{"compound": "Ba6Sb3P", "space_group": "P21/c", "method": "r2SCAN+rVV10", "electron density of states mass [m_e]": 0.31, "effective density of conduction states at 300 K [per cm³]": 4.3e+18, "distance to the next conduction band [eV]": 0.43, "hole mass [m_e]": 3.2, "hole density of states mass [m_e]": 7.0, "effective density of valence states at 300 K [per cm³]": 4.6e+20}
{"compound": "Mo2Se3S", "space_group": "P3m1", "method": "r2SCAN+rVV10", "electron density of states mass [m_e]": 2.3, "effective density of conduction states at 300 K [per cm³]": 8.6e+19, "distance to the next conduction band [eV]": 0.45, "hole mass [m_e]": 0.96, "hole density of states mass [m_e]": 0.96, "effective density of valence states at 300 K [per cm³]": 2.4e+19}
{"compound": "Rb4CaBr6", "space_group": "R-3c", "method": "r2SCAN+rVV10", "electron density of states mass [m_e]": 0.38, "effective density of conduction states at 300 K [per cm³]": 5.8e+18, "distance to the next conduction band [eV]": 1.02, "hole mass [m_e]": 13, "hole density of states mass [m_e]": 18, "effective density of valence states at 300 K [per cm³]": 2e+21}
{"compound": "Cu2MoO4", "space_group": "Fd-3m", "method": "DFT (r2SCAN)", "electron density of states mass [m_e]": 3.7, "effective density of conduction states at 300 K [per cm³]": 1.8e+20, "distance to the next conduction band [eV]": 0.00, "hole mass [m_e]": 4.4, "hole density of states mass [m_e]": 10, "effective density of valence states at 300 K [per cm³]": 8.1e+20}